| crystal | case | method | remark | shortest bond length Si-Co [Å] | longest bond length Si-Co [Å] | bond length Si-Si [Å] | bond length Si-P (to the adsorbate) [Å] |
|---|---|---|---|---|---|---|---|
| uncovered (111) face of CoSi₂ with a terminal silicon–cobalt–silicon trilayer | surface Si atom (bonded to 4 Co and 2 Si, and to P of the adsorbate; 1.5 Å below the adsorbate-free surface's top heavy atom) beside reacted PCl3 (split into P (on Co and Si), 2 × Cl (on Si) and Cl (on Co and Si)), at a coverage of 0.91/nm² | r²SCAN+rVV10 | other products may be lower | 2.18 | 2.32 | 2.51 | 2.49 |